Simulation summary

With GGA-PBEsol, we obtain for the (001) surface of TiGeO4 (I41/a) (7.7 Å film) (remark: doubtful: the cells may differ in a second way, such as a distortion that only some of them made, so their differences needn't come from the stated change) a surface energy of 0.5 J/m².
Calculations on the (11-20) surface of RbYS2 (R-3m) (4.1 Å film) with MACE-MPA-0 (machine-learned potential) yield a surface energy of 0.4 J/m².
Calculations on the ordered Cd0.5Hg0.5S0.5Se0.5 (11-20) surface (#156) (film thickness 6.5 Å) with GGA-PBE yield a surface energy of 0.2 J/m².
With rigid-ion Morse (force field), we obtain for the ordered Sr0.25Ca0.75O (010) surface (#12) (film thickness 6.9 Å) a surface energy of 1.3 J/m².
As measured, Fe2O3 (haematite, R-3c) has a mean surface energy of 1.357 J/m² (surface free energy in vacuo). Calculations on the Fe2O3 (0001) surface (#167) (film thickness 6.6 Å) with GGA-PBEsol yield a surface energy of 1.4 J/m².
Calculations on the Heusler Co2MnGa (110) surface (#225) (film thickness 4.0 Å) with SevenNet-0 (machine-learned potential) yield a surface energy of 1.9 J/m².
With GGA-PBE, we obtain for the L12 Ni3Fe (111) surface (#221) (film thickness 8.2 Å) a surface energy of 2.0 J/m².
Calculations on the PdAu (11-20) surface (#187) (film thickness 5.6 Å) with GGA-PBEsol yield a surface energy of 1.6 J/m².
With r2SCAN meta-GGA, we obtain for the Nb2Mo3 (100) surface (#12) (film thickness 13.0 Å) a surface energy of 3.1 J/m².
With MACE-MPA-0 (machine-learned potential), we obtain for the zinc-blende AlAs (110) surface (#216) (film thickness 8.0 Å) a surface energy of 0.6 J/m².
Calculations on the beta-LiAl (110) surface (film thickness 4.5 Å) with r2SCAN+D3(BJ) (remark: doubtful: it includes the strain energy of another functional's geometry) yield a surface energy of 0.9 J/m².
Calculations on the (11-20) surface of In4GaAs5 (R3m) (8.5 Å film) with MACE-MPA-0+D3(BJ) (machine-learned potential) yield a surface energy of 0.6 J/m².